compound	symmetry	system	theory	remark	result
Zr2WSi2	P4/mbm, No. 127	-	r2SCAN+SOC	-	average DOS within approximately ±0.4 eV of the Fermi level 0.327 states/eV per atom
Zr2AuAg	I4/mmm	Cd substituting for Au, 1 in 8	DFT (LDA)	-	average DOS within approximately ±0.4 eV of the Fermi level 0.958 states/eV per atom
SrLaRh2N2	P-4m2, No. 115	neutral Sr vacancy, supercell of 24 atoms	r2SCAN-L	doubtful	average DOS within approximately ±0.4 eV of the Fermi level 0.405 states/eV per atom
Sc4Ir2Pt	R-3m, No. 166	neutral Sc vacancy (13-fold site), supercell of 28 atoms	DFT-PBEsol	-	average DOS within approximately ±0.4 eV of the Fermi level 0.522 states/eV per atom
FeCo2	R3m, No. 160	Ir atom occupying a Co lattice site (16-fold site), substitution level 1/16	DFT-r2SCAN	-	average DOS within approximately ±0.4 eV of the Fermi level 0.768 states/eV per atom; spin polarization ratio near the Fermi energy -65.28 %; net spin magnetic moment per cell 50.91 Bohr magnetons; largest local magnetic moment (spin contribution) 3.155 Bohr magnetons
YTaN2	R-3m	La substituting for Y, 1 in 7	DFT-r2SCAN	-	average DOS within approximately ±0.4 eV of the Fermi level 0.328 states/eV per atom
Zr5In	P-62m, No. 189	-	DFT-HSE06	-	average DOS within approximately ±0.4 eV of the Fermi level 0.631 states/eV per atom
Mg3PtGa3Ge2	P-62m, No. 189	As atom occupying a Ge lattice site, 25% As substitution	GAM	-	average DOS within approximately ±0.4 eV of the Fermi level 0.324 states/eV per atom